Computed values

r2SCAN predicts that N-decorated O vacancy near the interface of amorphous HfO2 on amorphous In3GaZn2O8 (0.0 Å into the amorphous HfO2 from interface 2) (remark: one site in one model; a metastable level in HSE06; the glass itself may hold the carrier; includes a wider rearrangement of the stack; the same calculation in HSE06 missed its lab check) has a thermodynamic charge-state transition energy (+1/0) measured from the valence band top of amorphous In3GaZn2O8 of 1.06 eV.
r2SCAN gives an O vacancy with 2 N in place of 2 O beside it near the interface of amorphous Al2O3 on amorphous In3GaZn2O8 (0.4 Å into the amorphous In3GaZn2O8 from interface 1) (remark: one site in one model; the glass itself may hold the carrier; includes a wider rearrangement of the stack; an unsure charge correction; the same calculation in HSE06 missed its lab check) a thermodynamic charge-state transition energy (+4/+1) measured from the valence band top of amorphous In3GaZn2O8 of 0.73 eV.